Eliashberg theory (on r2SCAN's linear response, with PBEsol's spin-orbit correction) run on tetragonal W8Ta [I4/mmm, no. 139] finished: Sommerfeld coefficient γ in r2SCAN, with any correction for spin-orbit coupling = 8.68 mJ/(mol K²), superconducting temperature by anisotropic Eliashberg theory in r2SCAN, with any correction for spin-orbit coupling = 0.0 K, electron-phonon coupling λ = 0.20, superconducting temperature by isotropic Eliashberg theory = 0.0 K, product of λ and the phonons' mean square energy in r2SCAN, with any correction for spin-orbit coupling = 85 meV², logarithmic mean energy of the phonons that couple in r2SCAN, with any correction for spin-orbit coupling = 19.0 meV
Eliashberg theory (on r2SCAN's linear response, with PBEsol's spin-orbit correction) run on 1T-SiTe2 [P-3m1, no. 164] finished: Sommerfeld coefficient γ in r2SCAN, with any correction for spin-orbit coupling = 6.17 mJ/(mol K²), superconducting temperature by anisotropic Eliashberg theory in r2SCAN, with any correction for spin-orbit coupling = 4.3 K, electron-phonon coupling λ = 0.79, superconducting temperature by isotropic Eliashberg theory in r2SCAN, with any correction for spin-orbit coupling = 3.9 K, spread of the superconducting gap over the Fermi surface in r2SCAN, with any correction for spin-orbit coupling = 26 %, London penetration depth without defects in r2SCAN, with any correction for spin-orbit coupling = 84 nm